DFT results

ZrCp2Cl2 adsorbed on Si-terminated ZrSi2(021) (axes c < a < b)
functional: rev-vdW-DF2
shortest Zr–Si bond length between adsorbate and surface: 3.06 Å
shortest Cl–Zr bond length between adsorbate and surface: 2.71 Å
longest Zr-C bond length in the adsorbate: 2.59 Å
longest C-C bond length in the adsorbate: 1.43 Å
longest Zr-Cl bond length in the adsorbate: 2.60 Å